{"formula": "isolated slab with 12 metal-atom layers built from bulk ferroelectric Pca21 ZrO₂ in the (001) orientation", "case": "polarization along c, 1 F⁻ adsorbed on the positive surface and 1 O replaced by F on the negative surface per 27 Å² cell", "xc": "one-shot HSE06 on r²SCAN+rVV10 orbitals and geometries", "remark": "not checked against measurements; the k-mesh can miss a band edge", "EA (bulk band edge, positive polar face) [eV]": 1.87, "depth of the bulk conduction band minimum below the vacuum level of the negative polar face [eV]": 2.51}
{"formula": "a free-standing (010) film of 6 cation layers cut from monoclinic (P21/c) HfO2", "case": "with 2 H2O taken up on each face per 26 Å² cell", "xc": "r²SCAN+rVV10", "remark": "not checked against measurements; sensitive to the arrangement of H; the k-mesh can miss a band edge", "EA (bulk band edge, mean of both faces) [eV]": 1.40}
{"formula": "free-standing (110) film of 5 cation layers cut from zinc blende (F-43m) ZnO", "case": "4.5 x 4.5 x 4.5 Å reference cell for hkl, uncovered surfaces", "xc": "one-shot HSE06 on r²SCAN+rVV10 orbitals and geometries", "remark": "not checked against measurements; the k-mesh can miss a band edge", "EA (bulk band edge, mean of both faces) [eV]": 4.88}
{"formula": "a free-standing (010) film of 6 cation layers cut from polar orthorhombic (Pca21) Hf0.5Zr0.5O2", "case": "polar axis c, Hf and Zr in alternate planes, with 3 H2O taken up on each face per 27 Å² cell", "xc": "r²SCAN+rVV10", "remark": "not checked against measurements; some molecules are loosely bound and turn easily; sensitive to the arrangement of H; the k-mesh can miss a band edge", "EA (bulk band edge, mean of both faces) [eV]": 1.75}